Calculations on a (010) slab of monoclinic ordered GaP₀.₆As₀.₄ in #8 (5.9 Å thin film) with DFT-PBEsol (remark: doubtful: two programs disagree under PBEsol) yield a calculated smallest direct gap of 0.609 eV. Measurements on GaP0.6As0.4 (alloy, F-43m) find a smallest direct gap of 2.16 eV (polycrystal, 1e+17 carriers per cm³, 300 K, electroreflectance).
With DFT (LDA), we obtain for a substitutional Ir impurity at the Nb site in fergusonite NbLaO₄ in #15 (1 out of 4) (remark: doubtful: the moment doesn't fit the electron count, so bands are partly filled on this k-mesh) a net spin moment of the cell of 1.368 μB and a largest spin moment on one atom of 0.713 μB.
With DFT-PBEsol, we obtain for a (101) slab of tetragonal Cu₄Pd₅V in #123 (11.8 Å thin film) a surface energy of 2.06 J/m².
With optPBE-vdW, we obtain for a substitutional Br impurity at the O site in cubic IrScBa₂O₆ in #225 (1 out of 18) a density of states within about 0.4 eV of the Fermi level of 0.444 states/eV per atom, a spin polarisation near the Fermi level of -22.92 %, a net spin moment of the cell of 3.609 μB and a largest spin moment on one atom of 0.862 μB.
With OFR2, we obtain for monoclinic SnHgAg₂SeSTe₂ in #8 (remark: doubtful: it includes the strain energy of another functional's geometry) an energy of mixing from Ag2HgSnSe2Te2 and Ag2HgSnS2Te2 in the Fmm2 structure of -1.167 meV/atom.
With rVV10, we obtain for monoclinic ordered GaTe₀.₃₇₅Se₀.₆₂₅ in #8 an energy of formation of -0.45 eV per atom.
Calculations on monoclinic Ga₂Nb₃Ta₃N₂ in #8 with DFT (LDA) (remark: doubtful: it includes the strain energy of another functional's geometry) yield an energy of formation of -0.85 eV per atom.
With DFT-r2SCAN, we obtain for a neutral Ag-on-In antisite (5-fold site) in Ba2AgIn3Sn4 in P-4m2 (30-atom cell, from the pure elements) (remark: doubtful) a defect formation energy of -0.27 eV.
With DFT-HSE06, we obtain for orthorhombic CuAl₃W₁₀Ti₂ in #42 a density of states within about 0.4 eV of the Fermi level of 0.585 states/eV per atom and an energy of mixing from TiW5Al2 and TiW5Cu2 in the P-4m2 structure of 19.10 meV/atom.
With DFT-r2SCAN, we obtain for tetragonal ReAgO₄ in #88 a lattice constant a of 5.360 Å and a lattice constant c of 11.57 Å. Experimentally, it has a = 5.35 Å (scheelite type).
Calculations on neutral H at an interstitial site in tetragonal Sc₄CSb₂ in #139 (35 atoms per supercell, pure elements as reference) with DFT (LDA) (remark: doubtful: it includes the strain energy of another functional's geometry) yield a defect formation energy of -0.04 eV.
With r2SCAN+SOC, we obtain for a (001) slab of orthorhombic In₂AuPd₈ in #71 (12.0 Å thin film) a calculated band gap of 0.00 eV.